With WC, we obtain for SnZnCu2Se2S2 [Cmm2, #35] a density of states within about 0.4 eV of the Fermi level of 0.205 states/eV per atom, a highest zone-centre vibration of the computed cell of 312.9 cm⁻¹ and an energy of mixing from Cu2ZnSnS4 and Cu2ZnSnSe4 in the P-42m structure of 5.184 meV/atom. With vdW-DF-C09, we obtain for In3Cr2NbHf6 [Cmmm, #65] a density of states within about 0.4 eV of the Fermi level of 0.790 states/eV per atom. Calculations on Sc4Ag4AlIn3 [Imm2] with HISS yield a density of states within about 0.4 eV of the Fermi level of 0.483 states/eV per atom and an energy of mixing from ScAgIn and ScAgAl in the P-6m2 structure of 2.594 meV/atom. With LDA (VWN), we obtain for Cr4NbTaC4N2 [Imm2, #44] a density of states within about 0.4 eV of the Fermi level of 0.381 states/eV per atom. Calculations on RuIr3 [Fmmm] with r2SCAN yield a density of states within about 0.4 eV of the Fermi level of 0.900 states/eV per atom. Calculations on AlGa2InP3N [Pmm2, #25] with HSE06 yield a density of states within about 0.4 eV of the Fermi level of 0.019 states/eV per atom. Calculations on CoSnGe [F-43m] with LAK yield a density of states within about 0.4 eV of the Fermi level of 0.634 states/eV per atom and an energy of mixing from CoSn2 and CoGe2 in the Fm-3m structure of 48.95 meV/atom. With LDA, we obtain for CoV [P2/m, #10] a density of states within about 0.4 eV of the Fermi level of 1.008 states/eV per atom. With HSE06, we obtain for Zn6Cu2Ag2LuLa [Imm2, #44] a density of states within about 0.4 eV of the Fermi level of 0.397 states/eV per atom. With AM05, we obtain for RuPt [P4/mmm] a density of states within about 0.4 eV of the Fermi level of 1.349 states/eV per atom. With AM05, we obtain for Al4NbTi3 [Pm, #6] a density of states within about 0.4 eV of the Fermi level of 0.688 states/eV per atom. Calculations on Zn2W2Nb3Ta [I4mm, #107] with r2SCAN yield a density of states within about 0.4 eV of the Fermi level of 0.490 states/eV per atom, a highest zone-centre vibration of the computed cell of 241.9 cm⁻¹ and an energy of mixing from Nb2WZn and Ta2WZn in the P4/mmm structure of 0.527 meV/atom.